First-principles data

Calculations on Nb3Co3Cu4 [P3m1] with DFT (PBEsol) yield a density of states within about 0.2 eV of the Fermi level of 0.907 states/eV per atom, a spin polarisation near the Fermi level of -40.82 % and a largest spin moment on one atom of 1.653 μB.
Calculations on Zn3Al4Ga [R-3m] (under +3.6% shear between [1-100] and [11-20]) with HSE06 hybrid DFT yield a density of states within about 0.2 eV of the Fermi level of 0.273 states/eV per atom.
With DFT (PBEsol), we obtain for Mo2NiCuAl6 [Amm2] (remark: doubtful) a density of states within about 0.2 eV of the Fermi level of 0.454 states/eV per atom.
Calculations on cubic Laves phase UIr2 with DFT (PBEsol) yield a density of states within about 0.2 eV of the Fermi level of 1.632 states/eV per atom, a spin polarisation near the Fermi level of 39.85 %, a shear modulus (Hill average) of 106.1 GPa, a Young's modulus (Hill average) of 280.0 GPa, an elastic constant C11 of 368.9 GPa and an elastic constant C12 of 203.3 GPa.